First-principles data

We ran CCSD(T)//ωB97X-D3(BJ) on the gas-phase dissociative electron attachment e⁻ + ZrMeF → ZrMe⁻ + F (remark: not checked against measurements; a ground state's spin is unsure) and found that its E_th (thermochemical, 0 K) is 5.93 eV. When D022 Al3Hf (I4/mmm) (r2SCAN structure) is calculated with r²SCAN+SOC, the Sharvin conductance per unit area through the (001) plane is 0.468 ×10¹⁵ S/m², the Sharvin conductance per unit area through the (100) plane is 0.514 ×10¹⁵ S/m², the Sharvin conductance per unit area through the (110) plane is 0.460 ×10¹⁵ S/m², the Sharvin conductance per unit area through the (101) plane is 0.508 ×10¹⁵ S/m² and the Sharvin conductance per unit area through the (111) plane is 0.467 ×10¹⁵ S/m². We ran LC-ωPBE-D3(BJ)/SMD//B3LYP-D4 with no outer waters on the aqueous equilibrium [GeF(OH)4]⁻ + HF ⇌ [GeF2(OH)3]⁻ + H2O (remark: not checked against measurements, and ωB97M-V/SMD's mean absolute error on binding constants is 8.1 log units) and found that its logarithmic equilibrium constant log K at 25 °C is 10.0. When a Ga atom (with a share of the trapped electrons; neighbours O at 1.82, 1.95 and 1.95 Å; nearest metal Zn at 2.81 Å; 1.39 Å from the defect) at an O vacancy (charge 0; the missing O was bonded to 2 In, 1 Ga and 1 Zn; nearest metals Ga at 1.4 Å, In at 2.0 Å, Zn at 2.5 Å, In at 2.7 Å and Zn at 3.2 Å) in amorphous InGaZnO4 is calculated with r²SCAN ΔSCF (remark: not checked against measurements; a learned potential made the glass), the gallium 2p core-level binding energy minus its mean value in the film without defects is -0.61 eV. We ran rev-vdW-DF2//r²SCAN+rVV10 on the reaction Ga* + 3 CH3OH(g) → Ga vacancy holding 3 H + Ga(OCH3)3(g) at a top Ga atom (originally bonded to 3 O) on clean β-Ga2O3(010) (periodic surface cell, 1.37 nm² in area) (remark: r2SCAN+rVV10 missed its lab check on which materials etch; the surface is metastable, as it has a lower form) and found that its net reaction energy per atom removed is -1.88 eV. When a lone Ru adatom at a B step of Ru(0001) whose edge carries Sn in every third site, the step having a triangular microfacet is calculated with transition-state theory on RPBE with PBEsol's prefactor (remark: the same calculation in r2SCAN+rVV10 missed its lab check on barriers; functionals disagree on its spin; the added element's arrangement is assumed), the per-path rate constant for adatom hopping on the terrace at 25 °C is 0.19 s⁻¹, the per-path rate constant for adatom hopping on the terrace at 100 °C is 89 s⁻¹, the per-path rate constant for adatom hopping on the terrace at 250 °C is 98000 s⁻¹ and the per-path rate constant for adatom hopping on the terrace at 400 °C is 4.8e+06 s⁻¹. We ran PBEsol on Au-vacancy-assisted migration of Au-site Ti in gold (path: the lowest for long-range travel) and found that its barrier height for migration is 1.33 eV. We ran r²SCAN ΔSCF on Al on La's site in hexagonal La2O3 (P-3m1) (charge 0, atom: O with 5 La at 2.40 to 2.84 Å, 3.6 Å from the defect) (remark: such values missed their lab check) and found that its O 1s binding energy shift with respect to the corresponding site in the pristine bulk is -0.26 eV, its O 1s core-level binding energy shift relative to the average over O sites in the perfect crystal is -0.52 eV, its initial-state contribution to the O 1s core-level shift relative to the same site in the perfect crystal is -0.34 eV and its core-hole screening component of the oxygen 1s XPS chemical shift vs. the same crystallographic site in the defect-free crystal is 0.08 eV.